| crystal | space group | system | method | remark | result |
|---|---|---|---|---|---|
| gaseous RhI3 | - | name: rhodium triiodide | binary-encounter-Bethe (BEB) theory on G0W0 levels//ωB97X-D3(BJ) | not checked against measurements; a ground state's spin is unsure | total electron-impact ionization cross section at 10 eV 0.741 Å²; total electron-impact ionization cross section at 12 eV 2.99 Å²; total electron-impact ionization cross section at 15 eV 7.30 Å²; total electron-impact ionization cross section at 20 eV 12.6 Å²; total electron-impact ionization cross section at 30 eV 18.9 Å²; total electron-impact ionization cross section at 50 eV 22.6 Å² |
| vacant Si site near the boundary between HfO2 and a Si(001) substrate | - | 1.6 Å into the Si from interface 2, the lower (001) face of Si against HfO2, at a site bonded to 4 Si | TASK | one site in one model; a metastable level in HSE06; a nearby site is lower; a lower state of another sort isn't counted; the defect moves or rebonds away from this site; includes a wider rearrangement of the stack; not converged with the cell's size; the same calculation in HSE06 missed its lab check | transition level above valence band of Si (+1/0) 0.92 eV |
| zinc-blende AlAs | F-43m | Ge on Al's site, net spin 0 μB at charge +1 and 1 μB at charge 0 | DFT (r2SCAN) | such barriers missed their lab check, and real ones can be far lower | Marcus capture barrier (electron capture at charge +1) 0.00 eV; classical capture barrier from the configuration-coordinate curves (hole capture at charge 0) 2.48 eV; Marcus capture barrier (hole capture at charge 0) 2.37 eV |
| intermediate complex in the ligand exchange WHBr4 + BH3 → WH2Br3 + BH2Br in the gas phase | - | doublet, with both the old and the new bonds | PW6B95-D3(BJ)//ωB97X-D3(BJ) | not checked against measurements; strong spin-orbit coupling is left out | enthalpy at 298 K relative to the separated reactants -86.5 kJ/mol |
| interstitial Ir in amorphous Si2N2O | - | Fermi level at mid-gap | DFT (r2SCAN) | not checked against measurements; a learned potential made the glass; no lower charge was tried; the guest binds to a flaw of the glass in some cells | most stable charge state -1 e |
| GaP | F-43m | O on P's site at the P core of the Lomer edge dislocation, Burgers vector 1/2⟨110⟩, line along ⟨110⟩, glide plane (001), core structure: 5/7 ring, one defect per 15.4 Å of line | DFT (r2SCAN) | the crystal between the cell's cores is strongly sheared | distance from O to its nearest atom (at the core, charge -1) 1.93 Å; Löwdin charge of O (at the core, charge -1) -0.68 e; distance of its best site from the core's centre (charge -1) 2.3 Å; excess Voronoi volume of its best site in the clean core (charge -1) 0.9 % |
| amorphous form of Ga2O3 | - | Ga atom (bonded to 4 O; 3.95 Å from the defect) at interstitial H (charge -1; as H on metal; nearest metals Ga at 1.7 Å, Ga at 1.8 Å, Ga at 2.6 Å, Ga at 2.9 Å and Ga at 3.2 Å) | DFT (r2SCAN) | such values missed their lab check; a learned potential made the glass; usually not the lowest form at this charge; the sign means little, as η is near 1 | quadrupole coupling C_Q of ⁷¹Ga 20.2 MHz; field-gradient asymmetry η 0.93 |
| hexagonal La2O3 | - | Al_La-Va_O pair, charge +2, at a 6-fold site of O, 4-fold site of O and a 4-fold site of O, C1 symmetry, local vibrational mode: the 4th highest of 4 | DFT (r2SCAN) | - | share of the mode's kinetic energy (on an O 1.82 Å from the defect's Al) 0.37; share of the mode's kinetic energy (on the defect's Al) 0.26; share of the mode's kinetic energy (on an O 1.81 Å from the defect's Al, the higher in share of 2 such) 0.08; share of the mode's kinetic energy (on an O 1.81 Å from the defect's Al, the lower in share of 2 such) 0.08; share of the mode's kinetic energy (on an O 1.80 Å from the defect's Al) 0.04; angle of the motion from the c axis (for the defect's Al) 37 degrees |
| Hf1 N1 | Fm-3m | C_i, another low site, C takes a site of N and pushes that atom out, C next to 1 N, host N displaced off the lattice sites, 0.01 Å from the nearest ideal N site | r2SCAN+rVV10 on rescaled r2SCAN geometries | not checked against measurements | relative energy (above r2SCAN's most stable site, which has C next to 6 Hf and 1 N, host N displaced off the lattice sites; without zero-point energy) 0.03 eV |
| product complex of the gas-phase ligand exchange PtH(CH3)(cod) + AlH3 → PtH2(cod) + AlH2(CH3) | - | singlet; cod: 1,5-cyclooctadiene | PW6B95-D3(BJ)//ωB97X-D3(BJ) | not checked against measurements | enthalpy at 298 K relative to the separated reactants -160.7 kJ/mol |
| H transport along the coincidence interface of Cu(111) with TaN(0001) of WC type, Ta-terminated | - | matched at 4:3 surface cells, rotated by 30°, TaN strained by -0.6% and -0.6% | RPBE | the same calculation in r2SCAN missed its lab check; an idealized interface | segregation energy from its most stable site in bulk Cu (negative if bound) -0.66 eV |
| amorphous-Al2O3/bixbyite-In2O3(001) stack | - | O atom (bonded to 3 Al at 1.82 to 1.97 Å; 3.2 Å from the defect's centre; 2.3 Å into the amorphous Al2O3 from the interface) at an O vacancy with added Cl (charge +1; 2.1 Å into the amorphous Al2O3 from the interface) in a stack | PBEsol ΔSCF on HSE06 geometries | atoms' shifts narrowly missed their lab check; one small model of the interface; includes a wider rearrangement of the stack | core-level O 1s binding-energy shift (relative to the same atom without the defect) 0.46 eV; initial-state part of the O 1s shift (relative to the same atom without the defect) 0.47 eV; final-state (screening) part of the O 1s shift (relative to the same atom without the defect) -0.01 eV |
| adsorbate-free TiC(100) | - | ordered monolayer of the thiol C12H26S (R-SH → RS* + ½ H2, R = dodecyl), 5.36 molecules per nm², 1 per cell | BEEF-vdW on rev-vdW-DF2 geometries | not checked against measurements | reaction energy per molecule (from the uncoated surface and the gas, negative if favourable) -0.96 eV; work function of the uncoated surface 4.64 eV |
| bare Si0.5Ge0.5(100), with buckled dimers (p(2×2)) | - | C atom (in C4H10AlO; bonded to 3 H and Al) of reacted AlMe2(OiPr) (split into C4H10AlO (on Ge and Si) and CH3 (on Si)), coverage 0.82 per nm² | HSE06 ΔSCF on r2SCAN+rVV10 geometries | its lab check passed, but had no case like this; one random arrangement of the alloy; other products may be lower | core-level C 1s binding energy (from the vacuum level of the adsorbate-free surface, calibrated to one measured line) 288.88 eV |
| protonolysis reaction RhH(CO)4(g) + PH3(g) → Rh(PH2)(CO)4(g) + H2(g) | - | - | PW6B95-D3(BJ) on a saddle from the learned potential OrbMol-v2 | not checked against measurements; DFT didn't confirm this saddle | transition-state electronic energy relative to the separated reactants (singlet path) 300.2 kJ/mol |
| H-terminated Si(100)-(2×1) (one H per dimer atom) | - | band of the C-H stretch of CH bonded to two C (5 modes per cell) at the reacting site after the step Si-H* + SiPh(OMe)3 → Si-SiPh(OMe)2* + MeOH, 1.2 nm² cell | rev-vdW-DF2 | the product may have lower forms | mean length of the stretching bonds 1.094 Å |